Simulation summary

Task: estimate the r²SCAN + T-matrix and Boltzmann transport result for a B dopant on a Hf site in monoclinic HfO2 (1E20 defects/cm3 of charge +3, B shifted off its lattice site (interstitial-like, adjacent vacancy), no phonon scattering by carriers, single-mode RTA, 300 K) (remark: this method missed its lab check on dopants that give free carriers; the defect's scattering is probably a little low; the host's anharmonic force constants fit less well than usual).
Answer: phonon frequency at 50% cumulative lattice thermal conductivity 2.0 THz and phonon mean free path at 50% cumulative thermal conductivity 32 nm

Q: What does HSE06 (partly with r²SCAN force constants) + T-matrix and Boltzmann transport give for a Li dopant on a Ga site in wurtzite GaN [P6_3mc] (neutral defect with 2 unpaired electrons, concentration 1 × 10²⁰ cm⁻³, T = 300 K, RTA) (remark: the same calculation in r2SCAN missed its lab check; leaves out scattering by the defect's spin or reorientation; the change in the bonds probably reaches beyond the atoms calculated; from a small supercell, whose images affect the defect strongly; rough, as its distortion may be an artifact of one k-point)?
A: The phonon frequency at 50% cumulative lattice thermal conductivity is 1.9 THz and the phonon mean free path at 50% cumulative thermal conductivity is 750 nm.

Task: estimate the PBEsol (partly with r²SCAN force constants) + T-matrix and Boltzmann transport result for a Ge dopant on an As site in zinc blende AlAs [F-43m] (charge state +1, 2 unpaired electrons, free-carrier scattering neglected, defect concentration 1 × 10²⁰ cm⁻³, T = 300 K, RTA) (remark: the same calculation in r2SCAN missed its lab check on dopants that give free carriers; the defect's scattering is probably a little low; leaves out scattering by the defect's spin or reorientation; rough, as its electronic state depends on the k-points; sensitive to a small gap between the defect's levels).
Answer: phonon frequency at 50% cumulative lattice thermal conductivity 1.6 THz and phonon mean free path at 50% cumulative thermal conductivity 260 nm

Q: What does PBEsol (partly with r²SCAN force constants) + T-matrix and Boltzmann transport give for C in an interstitial position in c-BP (charge state 0, defect concentration 1×10²⁰ cm⁻³, T = 300 K, within the RTA) (remark: the same calculation in r2SCAN missed its lab check; from a small supercell, whose images affect the defect strongly; the force constants are rough)?
A: The phonon frequency at 50% cumulative lattice thermal conductivity is 6.5 THz and the phonon mean free path at 50% cumulative thermal conductivity is 67 nm.

Q: What does r²SCAN + T-matrix and Boltzmann transport give for a Si dopant on an O site in bixbyite In2O3 (1E20 defects/cm3 of charge +4, Si shifted off its lattice site (interstitial-like, adjacent vacancy), no phonon scattering by carriers, single-mode RTA, 300 K) (remark: this method missed its lab check on dopants that give free carriers; the defect's scattering is probably a little low)?
A: The phonon frequency at 50% cumulative lattice thermal conductivity is 1.2 THz and the phonon mean free path at 50% cumulative thermal conductivity is 93 nm.

Q: What does PBEsol (partly with r²SCAN force constants) + T-matrix and Boltzmann transport give for a F dopant on a Te site in zinc blende ZnTe (defect charge +1, F in a relaxed off-site position, scattering by free carriers excluded, 1e20 defects per cm³, at 300 K within the RTA) (remark: the same calculation in r2SCAN missed its lab check on dopants that give free carriers; the defect's scattering is probably a little low)?
A: The phonon frequency at 50% cumulative lattice thermal conductivity is 0.79 THz and the phonon mean free path at 50% cumulative thermal conductivity is 170 nm.

Q: What does PBEsol (partly with r²SCAN force constants) + T-matrix and Boltzmann transport give for La on C's site in 4H-SiC [P63mc] (4H polytype, hexagonal (h) C site, charge +3, La relaxed off the site, no free-carrier scattering, 1e20 defects/cm³, 300 K, relaxation-time approximation) (remark: the same calculation in r2SCAN missed its lab check on dopants that give free carriers; the defect's scattering is probably a little low; from a small supercell, whose images affect the defect strongly)?
A: The phonon frequency at 50% cumulative lattice thermal conductivity is 2.0 THz and the phonon mean free path at 50% cumulative thermal conductivity is 260 nm.

Q: What does r²SCAN + T-matrix and Boltzmann transport give for a Cr dopant on an Al site in corundum (Al2O3) (charge state -1, 4 unpaired electrons, free-carrier scattering neglected, defect concentration 1 × 10²⁰ cm⁻³, T = 300 K, RTA) (remark: this method missed its lab check on dopants that give free carriers; the defect's scattering is probably a little low; leaves out scattering by the defect's spin or reorientation)?
A: The phonon frequency at 50% cumulative lattice thermal conductivity is 4.7 THz and the phonon mean free path at 50% cumulative thermal conductivity is 38 nm.

Task: estimate the r²SCAN + T-matrix and Boltzmann transport result for a Sr substitutional in cubic diamond (C) (charge state +1, 3 unpaired electrons, free-carrier scattering neglected, defect concentration 1 × 10²⁰ cm⁻³, T = 300 K, RTA) (remark: this method missed its lab check on dopants that give free carriers; leaves out scattering by the defect's spin or reorientation).
Answer: phonon frequency at 50% cumulative lattice thermal conductivity 12 THz and phonon mean free path at 50% cumulative thermal conductivity 130 nm

Task: estimate the HSE06 (partly with r²SCAN force constants) + T-matrix and Boltzmann transport result for interstitial W in cubic BAs [F-43m] (neutral, 1e20 defects/cm³, 300 K, relaxation-time approximation) (remark: the same calculation in r2SCAN missed its lab check; from a small supercell, whose images affect the defect strongly).
Answer: phonon frequency at 50% cumulative lattice thermal conductivity 1.1 THz and phonon mean free path at 50% cumulative thermal conductivity 1700 nm

Task: estimate the r²SCAN + T-matrix and Boltzmann transport result for Bi on As's site in zinc-blende InAs [F-43m] (neutral, 1e20 defects/cm³, 300 K, relaxation-time approximation) (remark: this method missed its lab check; the host's gap nearly or wholly closes in this functional).
Answer: phonon frequency at 50% cumulative lattice thermal conductivity 0.93 THz and phonon mean free path at 50% cumulative thermal conductivity 230 nm

Task: estimate the PBEsol (partly with r²SCAN force constants) + T-matrix and Boltzmann transport result for a C dopant on an Al site in B3 AlSb (defects of charge -1 at 1×10²⁰ cm⁻³, 300 K, single-mode relaxation time approximation, no scattering by free electrons or holes) (remark: the same calculation in r2SCAN missed its lab check on dopants that give free carriers; the defect's scattering is probably a little low; from a small supercell, whose images affect the defect strongly).
Answer: phonon frequency at 50% cumulative lattice thermal conductivity 1.2 THz and phonon mean free path at 50% cumulative thermal conductivity 300 nm

Task: estimate the HSE06 (partly with r²SCAN force constants) + T-matrix and Boltzmann transport result for a W substitutional in diamond cubic Si [Fd-3m] (charge state -1, 1 unpaired electron, free-carrier scattering neglected, defect concentration 1 × 10²⁰ cm⁻³, T = 300 K, RTA) (remark: the same calculation in r2SCAN missed its lab check on dopants that give free carriers; leaves out scattering by the defect's spin or reorientation; from a small supercell, whose images affect the defect strongly; the force constants are rough).
Answer: phonon frequency at 50% cumulative lattice thermal conductivity 2.7 THz and phonon mean free path at 50% cumulative thermal conductivity 100 nm

Task: estimate the HSE06 (partly with r²SCAN force constants) + T-matrix and Boltzmann transport result for Fe in an interstitial position in wurtzite ZnO (charge state +2, 4 unpaired electrons, free-carrier scattering neglected, defect concentration 1 × 10²⁰ cm⁻³, T = 300 K, RTA) (remark: the same calculation in r2SCAN missed its lab check on dopants that give free carriers; the defect's scattering is probably a little low; leaves out scattering by the defect's spin or reorientation).
Answer: phonon frequency at 50% cumulative lattice thermal conductivity 1.9 THz and phonon mean free path at 50% cumulative thermal conductivity 120 nm